DFT results

With r2SCAN meta-GGA, we obtain for rhombohedral Zr3Nb3Pt2 (space group #155) (remark: doubtful) a formation energy referenced to the Pm-3n phases of Nb3Pt and Zr3Pt of -14.19 meV/atom.
Calculations on Zr5NbPt2 (space group P-4m2) with DFT-LDA (remark: doubtful: it includes the strain energy of another functional's geometry) yield a formation energy referenced to the Pm-3n phases of Nb3Pt and Zr3Pt of -2.088 meV/atom.
Calculations on orthorhombic ZrNb2Pt (space group #40) with DFT (PBEsol) (remark: doubtful) yield a formation energy referenced to the Pm-3n phases of Nb3Pt and Zr3Pt of -6.678 meV/atom.